Simulation summary

An O atom (neighbours Zn at 1.94 Å (which has 4 O), Zn at 1.95 Å (4 O), In at 2.11 Å (5 O), Zn at 2.33 Å (5 O)) in amorphous InGaZnO4 (a-InGaZnO4) (defect-free, melt-quenched sample 1) was studied in r2SCAN ΔSCF (remark: not checked against measurements; a learned potential made the glass), where its ΔE_B(O 1s) with respect to the pristine-film O average equals 0.09 eV.
Within RPBE ΔSCF on r2SCAN+rVV10 geometries, an O atom (bonded to H and C, and to Ir of the surface; donating an H bond to O) of intact adsorbed iPrOH on (2×2) phase of fcc-site O on Ir(111) at 1/4 ML coverage (at a coverage of 0.98/nm²) (remark: not checked against measurements) is found to have a core-level O 1s binding-energy shift (relative to O bonded to H and C in gaseous iPrOH, after adding the adsorbate-free surface's work function) of -0.26 eV.